1. 4H-polytype SiC(0001) with every topmost Si atom bearing one OH, ordered monolayer of the silanetriol C10H7F17O3Si (O-H* + R-Si(OH)3 → O-Si(OH)2R* + H2O, R = 1H,1H,2H,2H-perfluorodecyl), packing density 2.44 molecules/nm², 1 per supercell: r2SCAN+rVV10 on rev-vdW-DF2 geometries (remark: not checked against measurements; on the hexagonally stacked one of this polytype's two terraces; the silanes aren't cross-linked) average reaction energy per adsorbate (uncoated surface and gas as reference, negative = favourable) -1.50 eV
2. O vacancy with added 2 H near the interface of amorphous Al2O3 on SnO(001), in the amorphous Al2O3, 1.1 Å away from interface 1: TASK (remark: one site in one model; one charge is only metastable; the same calculation in HSE06 missed its lab check) Et − Ev (+2/0), SnO -0.84 eV
3. hydroxylated m-HfO2(-111) surface (OH coverage: 2.3 nm⁻² terminal, 2.3 nm⁻² bridging), gain peak (mostly the bend of CH bonded to two C and Hf; the 4th highest in wavenumber of 4 such) in the infrared difference spectrum (after less before, reacting groups only, field normal to the surface, 20 cm-1 line width) of the step O-H* + HfCp2Cl2 → O-Hf(C5H5)2Cl* + HCl, A_cell = 1.3 nm²: r2SCAN+rVV10 (remark: such values missed their lab check in r2SCAN+rVV10; other bonds also changed, which the equation doesn't show; the product may have lower forms) harm. freq. 1036 cm⁻¹
4. the gas-phase abstraction Ru(CH2CHCHCH2)(PhEt) + F → Ru(cyclo[C(CHCH3)CHCHCHCHCH])(CH2CHCHCH2) + HF, PhEt: ethylbenzene: PW6B95-D3(BJ)//ωB97X-D3(BJ) (remark: the same calculation in ωB97M-V missed its lab check on transition metals' reaction enthalpies) molar reaction enthalpy ΔrH at T = 298 K -194.6 kJ/mol
5. hydrogenated amorphous silicon carbide (a-SiC:H, 42 at.% H, Si40C44H60 cell), reaction Si-Si + HBr → Si-Br + H-Si of one molecule with one Si-Si bond, at one 2.39 Å bond picked for a low transition state, for a low product and as typical, with the attacked Si bonded to 2 C and 2 Si, and the leaving Si to 1 H, 2 C and 1 Si at angles of 98°, 116° and 116° to the bond: rev-vdW-DF2 on r2SCAN+rVV10 geometries (remark: not checked against measurements; the glass is a bond-switching model) relative energy ΔE of the reactant complex (free gas + empty glass = 0) 0.52 eV
6. clean (101) facet of anatase TiO2, reaction AlMe2* → AlMe* + Me* (further dissociation; following AlMe3 → AlMe2* + Me*; the grafted Al is bonded to two O of the surface), lateral cell area of 1.16 nm²: r2SCAN+rVV10 (remark: not checked against measurements) net energy change on reaction, ΔE 0.57 eV, reaction energy to the product, at the best site found 0.20 eV
7. cubic SZn (F-43m, cubic), Li on Zn's site at the Zn core of the 30° Shockley partial, Burgers vector 1/6⟨112⟩, line along ⟨110⟩, glide plane (111), core structure: glide set, unreconstructed, one defect per 15.2 Å of line: r2SCAN (remark: this method missed its lab check in Si; includes the potential of a charged line, which depends on the cell) segregation energy to the dislocation with EF at VBM + 0.99 eV, sign chosen so that positive means attraction 0.87 eV, segregation energy to the dislocation with EF at VBM + 1.88 eV, sign chosen so that positive means attraction 0.87 eV
8. cubic NiSi2 (Fm-3m, cubic), C trapped at a vacancy of Si, C coordinated by 4 Si, one Ni displaced from its lattice site onto the Si sublattice: r2SCAN+rVV10 on rescaled r2SCAN geometries (remark: not checked against measurements) Eb of interstitial C to the vacancy (no ZPE, Eb > 0 for attraction) 0.78 eV, C–vacancy binding energy (relative to interstitial C, positive for attraction, with r2SCAN ZPE correction) 0.79 eV
9. Si(111) slab with every first-layer Si singly terminated by Cl, C atom (in C4H10AlO; bonded to 3 H and Al) of reacted AlMe2(OiPr) (split into C4H10AlClO (with Cl from the slab, with no bond to the surface) and CH3 (on Si)), adsorbed at an areal density of 0.87/nm²: PBEsol ΔSCF on r2SCAN+rVV10 geometries (remark: its lab check passed, but had no case like this; other products may be lower) C 1s BE (vs. E_vac of the adsorbate-free surface, one-point calibration to experiment) 288.98 eV
10. F-43m CdTe containing 4.5×10²⁰ cm⁻³ of Br_Te defects (3.12% of Te sites), ordered doping with neutral centers, lattice parameters constrained to undoped r2SCAN+rVV10 values, excluding spin-orbit coupling: HSE06 on r2SCAN geometries (remark: not checked against measurements; the sampled k-points may miss some valleys) Fermi energy above the conduction band edge for jellium doping of the pure host to the same electron density 1.051 eV
11. In2O3 (amorphous), In atom (bonded to 6 O at 2.11 to 2.27 Å), melt-quench model no. 5, without defects: HSE06 on r2SCAN geometries (remark: such values missed their lab check, which had only other elements; a learned potential made the glass) ¹¹⁵In NQCC (C_Q) -148 MHz
12. zinc-blende ZnSe (F-43m), H on Se's site, charge +1, H relaxed off the site, no free-carrier scattering, 1e20 defects/cm³: HSE06 (partly with r2SCAN force constants) + T-matrix and Boltzmann transport (remark: the same calculation in r2SCAN missed its lab check on dopants that give free carriers; the defect's scattering is probably a little low) κL at 200 K 12.6 W m-1 K-1, κL at 400 K 7.58 W m-1 K-1, κL at 600 K 5.35 W m-1 K-1
13. As2GaIn, recoiling Ga atom, CuAu-ordered zinc blende, PKA bonded to 4 As, 144-atom supercell, 0 K, recoil ≈3° off [111], 5° from the nearest bond direction, impact parameter 0.2 Å to the As atom 2.5 Å ahead: r2SCAN molecular dynamics (remark: not checked against measurements; from the kinematics of one head-on collision with a free atom) threshold Xe ion energy for any lasting displacement damage 13.8 eV, minimum electron kinetic energy to reach the recoil threshold for any residual lattice damage 306 keV
14. Pca2₁ ZrO2 with 6.25% Pr on cation sites, compensated by vacancies on 1.56% of O sites, 0 GPa, one Zr30Pr2O63 quasirandom supercell, spatially uniform +P to −P switching, cross-plane oxygen motion through Pbcm: HSE06 on r2SCAN+rVV10 geometries (remark: 4f levels left out) computed Eg (at the transition state) 4.77 eV
15. (Zn, Sb) co-doped rutile TiO2 with 1 Zn and 2 Sb on Ti sites in 16 formula units, minimum-energy configuration among those tried, full stress relaxation, space group 42, ideal-rutile a ≤ b, no domain walls, at 0 K, fixed strain: LDA (remark: the same calculation in r2SCAN+rVV10 missed its lab check; the rutile cell can't hold a distortion that may lower it; a very soft mode makes the permittivity uncertain along one axis; functionals disagree on whether it's polar; undoped rutile TiO2 comes out much too soft) smallest eigenvalue of the static dielectric tensor 463, middle eigenvalue of ε_static 520, maximum principal static relative permittivity 940
16. amorphous indium gallium oxide with an atomic In:Ga ratio of 1:5, O atom (bonded to 2 In and 2 Ga; 3.24 Å from the defect) at interstitial H (charge -1; as H on metal; nearest metals Ga at 1.6 Å, Ga at 2.1 Å, In at 2.9 Å, Ga at 3.0 Å and Ga at 3.0 Å): r2SCAN (remark: such values missed their lab check; a learned potential made the glass; usually not the lowest form at this charge) ¹⁷O QCC (C_Q) 1.69 MHz, EFG asymmetry parameter η 0.73